trigonal HfSi3C2Ge2 in No. 156 by PET-MAD-S 1.6 (machine-learned potential) → lowest ω_opt(Γ) (< 0 if imaginary) 38.71 1/cm